## In3TiN4 (Pm)
PBEsol results
lowest optical phonon frequency at Γ (imaginary shown as negative): 77.77 1/cm

## Ga6AuLa (P4/mmm), at 15 GPa
HSE12s results
lowest optical phonon frequency at Γ (imaginary shown as negative): 40.18 1/cm

## Li4SrSb2 (R-3m)
PET-OMat-S (machine-learned potential) results
lowest optical phonon frequency at Γ (imaginary shown as negative): 61.64 1/cm

## ScTlF6 (R-3), at 10 GPa
HSE06 results
lowest optical phonon frequency at Γ (imaginary shown as negative): 63.10 1/cm

## D019 GaFe3 (P6_3/mmc), +1.6% biaxial strain in the (10-10) plane
r2SCAN results
lowest optical phonon frequency at Γ (imaginary shown as negative): 62.29 1/cm

## BaMgAl3 (I-4m2)
HSE06 results
lowest optical phonon frequency at Γ (imaginary shown as negative): 110.8 1/cm

## calcium titanate-type magnesium aluminum oxide, +2.25% uniaxial strain along [100], other dimensions held
r2SCAN results
lowest optical phonon frequency at Γ (imaginary shown as negative): 107.3 1/cm
average high-frequency dielectric constant: 3.112
polarization-averaged long-wavelength refractive index: 1.764
experiment: unstrained MgAl2O4 (Fd-3m): electronic permittivity = 3 (square of refractive index); unstrained MgAl2O4 (spinel, Fd-3m): refractive index = 1.718 (at 589 nm, red gem spinel)

## tetradymite-type Sb2SeTe2 (R-3m)
optB88-vdW results
lowest optical phonon frequency at Γ (imaginary shown as negative): 48.60 1/cm

## Bi2OS2 (P4/nmm), +6.75% shear strain between [001] and [100]
PET-OMat-S+D3(BJ) (machine-learned potential) results
lowest optical phonon frequency at Γ (imaginary shown as negative): 27.63 1/cm

## TaSc2AsO8 (Cmmm)
HSE06 results
lowest optical phonon frequency at Γ (imaginary shown as negative): -55.89 1/cm

## Al9CuMoW (P312)
MACE-MPA-0 (machine-learned potential) results
lowest optical phonon frequency at Γ (imaginary shown as negative): 100.0 1/cm

## gray antimony (Sb), -0.5% biaxial strain in the (11-20) plane
HSE12 results
lowest optical phonon frequency at Γ (imaginary shown as negative): 134.3 1/cm

## Lu2TeS (R3m), on the lattice of Sc2TeS
PET-MAD-S 1.6 (machine-learned potential) results
lowest optical phonon frequency at Γ (imaginary shown as negative): 118.8 1/cm

## Cd2Ge (Fm-3m)
HISS results
lowest optical phonon frequency at Γ (imaginary shown as negative): 102.7 1/cm

## ScCoIr2B2 (Cccm), +2% biaxial strain in the (010) plane
PBEsol results
lowest optical phonon frequency at Γ (imaginary shown as negative): -81.16 1/cm

## Zn7Se2Te5 (R3m)
PET-MAD-S 1.6 (machine-learned potential) results
lowest optical phonon frequency at Γ (imaginary shown as negative): 25.32 1/cm